DFT results

At the r2SCAN level, BaSrTiO4 [I4mm] shows a bulk/shear modulus ratio of 1.86, a longitudinal acoustic velocity of 6.15 km s⁻¹, a shear wave velocity of 3.44 km s⁻¹, a v<sub>m</sub> of 3.83 km s⁻¹, a characteristic Debye temperature Θ of 468 K and an amorphous limit of the lattice thermal conductivity of 1.2 W/(m K).

At the r2SCAN level, Ca<sub>3</sub>Cu<sub>9</sub>Ga<sub>2</sub> [Immm] shows a σ<sub>abs</sub>/V for a small spherical nanoparticle in water at λ = 400–700 nm of 27 μm²/μm³ and a σ<sub>abs</sub>/V for a small spherical nanoparticle in water at λ = 700–1350 nm of 4.2 μm²/μm³.

According to r2SCAN, CsCl-type GdAg has a σ<sub>abs</sub>/V for a small spherical nanoparticle in water at λ = 400–700 nm of 28 μm²/μm³ and a σ<sub>abs</sub>/V for a small spherical nanoparticle in water at λ = 700–1350 nm of 6.9 μm²/μm³.

At the GW (G₀W₀@r2SCAN) level, Ba<sub>3</sub>Ga<sub>2</sub>O<sub>6</sub> [I4/mmm] shows a computed electronic band gap of 2.66 eV.